Simulation summary

formula; space group; functional; remark; absorption threshold for vertical transitions at α = 1 μm⁻¹ [eV]; calculated offset of the absorption onset above the band gap [eV]; absorption threshold for vertical transitions at α = 10 μm⁻¹ [eV]; α at 589 nm (direct transitions only) [per μm]; ideal solar cell efficiency η (thickness L = 0.5 μm, direct absorption) [%]
K3MgV2F9; P-3m1; r2SCAN+U shifted to the HSE06 gap; -; 5.82; 1.87; 5.85; 0.00; 0.0
rhombohedral KS2Tb; No. 166; r2SCAN+rVV10 shifted to the HSE06 gap; 4f levels left out; 3.92; 0.72; 4.00; 0.00; 0.1
triclinic B4Fe3Li4MnO12; No. 1; r2SCAN+U shifted to the HSE06 gap; -; 3.83; 0.22; 6.18; 0.00; 0.2
monoclinic CuF9K3Pd2; No. 12; r2SCAN shifted to the HSE06 gap; -; 3.11; 0.01; 3.39; 0.00; 3.3
triclinic C6H9N7O3; No. 2; r2SCAN+rVV10 shifted to the HSE06 gap; -; 3.50; 0.24; 3.56; 0.00; 1.3
tetragonal F4LaLi; No. 88; r2SCAN shifted to the HSE06 gap; -; 9.93; 0.00; 9.97; 0.00; 0.0
monoclinic CoCrLa2O6; No. 14; r2SCAN+U shifted to the HSE06 gap; -; 3.17; 0.20; 3.56; 0.00; 3.0
RbKNa2Br4; P2/m; r2SCAN+rVV10 shifted to the HSE06 gap; -; 5.45; 0.02; 6.21; 0.00; 0.0
tetragonal Cd2Cl7Cs2K; No. 139; r2SCAN+rVV10 shifted to the HSE06 gap; -; 4.51; 0.63; 6.04; 0.00; 0.0
triclinic C18H28N4O8; No. 2; r2SCAN+rVV10 shifted to the HSE06 gap; -; 6.12; 0.06; 6.14; 0.00; 0.0
rhombohedral Ag3Cl8CoNa3; No. 166; r2SCAN+U shifted to the HSE06 gap; -; 4.01; 0.10; 6.41; 0.00; 0.0
hexagonal AuCsH3K; No. 194; r2SCAN shifted to the HSE06 gap; -; 3.54; 0.34; 3.62; 0.00; 1.0
trigonal Cl6LiPaRb; No. 163; r2SCAN+rVV10 shifted to the HSE06 gap; -; 4.87; 1.41; 5.02; 0.00; 0.2
tetragonal CeO4Ta; No. 88; r2SCAN+U shifted to the HSE06 gap; -; 3.93; 0.13; 7.35; 0.00; 0.1
monoclinic Cl6NpTl3; No. 14; r2SCAN+rVV10 shifted to the HSE06 gap; -; 3.46; 0.24; 4.58; 0.00; 1.3
monoclinic CrO7P2Tl; No. 14; r2SCAN+U shifted to the HSE06 gap; -; 4.94; 0.09; 6.11; 0.00; 0.0